First-principles data

At the r2SCAN + spin-orbit coupling level, free carriers (electrons) in RhSiTe (P21/c) (remark: The undoped crystal's own electrons and holes change the coefficient by 10 μV/K or more up to 10¹⁸ per cm³ at 600 K and up to 10¹⁹ at 900 K, and the second set's often at heavier doping and lower temperature too. Those values, of which some even have their sign reversed, hang on the gap, and on giving electrons and holes the same relaxation time. r2SCAN usually makes a gap too narrow. HSE06 gives these bands a gap of 0.95 eV) shows a Seebeck coefficient at 900 K (doping 1e+18 per cm³) of 23 μV/K, a Seebeck coefficient at 900 K (doping 1e+19 per cm³) of -352 μV/K, a Seebeck coefficient at 900 K (doping 1e+20 per cm³) of -322 μV/K and a Seebeck coefficient at 900 K (doping 1e+21 per cm³) of -167 μV/K.
According to HSE06 + spin-orbit coupling, AuAgTe (C2/m) has a undoped Seebeck coefficient (300 K) of 5 μV/K, a undoped Seebeck coefficient (600 K) of 11 μV/K and a undoped Seebeck coefficient (900 K) of 16 μV/K.
According to r2SCAN+rVV10, lutetium(III) selenide (Fddd) (at 600 K) has a lattice thermal conductivity (a) of 1.6 W/(m K), a lattice thermal conductivity (b) of 1.6 W/(m K) and a lattice thermal conductivity (c) of 1.6 W/(m K).
At the r2SCAN and r2SCAN+rVV10 level, selenium (C2221) shows a largest Pockels coefficient of 3.90 pm/V, a largest n3r of 81.9 pm/V and a largest n3r over the permittivity along the field of 10.8 pm/V.